We ran the learned potential PET-MAD (on structures that it relaxed and DFT didn't) on PbFCl-type calcium hydride bromide (ion: Ca, by: vacancy) and found that its calcium vacancy migration energy E_m (machine-learning interatomic potential) is 1.16 eV and its E_m(V_Ca) for 3D percolation (MLIP) is 2.19 eV. We ran the learned potential PET-MAD (on structures that it relaxed and DFT didn't) on CaSnS3 [R-3] (ion: Ca, by: vacancy) and found that its calcium vacancy migration energy E_m (machine-learning interatomic potential) is 1.61 eV and its E_m(V_Ca) for 3D percolation (MLIP) is 1.61 eV. We ran the learned potential PET-MAD (on structures that it relaxed and DFT didn't) on CaY2Se4 [Imma] (ion: Ca, by: vacancy) and found that its calcium vacancy migration energy E_m (machine-learning interatomic potential) is 0.63 eV.